First-principles data

Formula, Space group, System, Theory, Remark, Result
Ti3Co2Ag3, #189, -, PET-OMat-S (machine-learned potential), -, second-order elastic constant C11 214.3 GPa; second-order elastic constant C12 106.3 GPa; second-order elastic constant C13 83.82 GPa; second-order elastic constant C33 203.5 GPa; second-order elastic constant C44 -2.15 GPa
WMoSn, #139, (001)-plane biaxial strain: +0.5%, r2SCAN, without LO-TO splitting, highest optical phonon frequency at Γ 252 cm^-1
Ti2TaMo3, #156, -, EAM (force field), -, modulus of rigidity (Hill average) 76.47 GPa; E_Hill 200.3 GPa; second-order elastic constant C11 291.7 GPa; second-order elastic constant C12 120.4 GPa; second-order elastic constant C13 110.8 GPa; second-order elastic constant C33 312.0 GPa
CoAuNi, #107, -, r2SCAN+SOC, -, total magnetic moment per atom 0.87 μB per atom
Hf2TiS2Se4, #164, -, MS0, doubtful: it includes the strain energy of another functional's geometry, enthalpy of formation -1.35 eV/atom
SnGeSc2S5, #160, -, r2SCAN+rVV10, -, bulk modulus B 29 GPa
TaWGe2Si2, C2/m, -, LDA, -, volume per atom 14.4 Å³/atom
Ir2CuAl, #99, -, MS-B86bl, -, electronic DOS in a window of about ±0.2 eV centered on the Fermi energy 0.731 states/eV per atom; avg. Fermi velocity vF 3.626 10⁵ m/s